r²SCAN+rVV10 predicts that Fe-doped wurtzite GaN with Fe on 4.17% of cation sites (0 GPa, Ga₄₆Fe₂N₄₈ quasirandom supercell, single configuration) has a mean Born effective charge of Ga (perpendicular to c) of 2.65 e, a mean Born effective charge of Ga (along c) of 2.78 e, a mean Born effective charge of Fe (perpendicular to c) of 2.24 e, a mean Born effective charge of Fe (along c) of 2.46 e, a mean Born effective charge of N (perpendicular to c) of -2.63 e and a mean Born effective charge of N (along c) of -2.77 e.